{"compound": "Pd6Cu5Ga", "space_group": "Cmmm", "method": "r²SCAN", "400–700 nm absorption cross section per volume of a sphere in water in the small-particle limit [μm²/μm³]": 20, "700–1350 nm absorption cross section per volume of a sphere in water in the small-particle limit [μm²/μm³]": 4.6}
{"compound": "La2Rh2Cu", "space_group": "Immm", "method": "r²SCAN", "400–700 nm absorption cross section per volume of a sphere in water in the small-particle limit [μm²/μm³]": 12, "700–1350 nm absorption cross section per volume of a sphere in water in the small-particle limit [μm²/μm³]": 5.5}